Simulation summary

crystal  space group  theory  result
Ni5GeSi  P4/mmm  DFT-HSE06  D(E) averaged from about 0.2 eV below to about 0.2 eV above EF 0.134 states/eV per atom
Nb4AlC2As  P-6m2  MACE-MPA-0 (machine-learned potential)  K0 171 GPa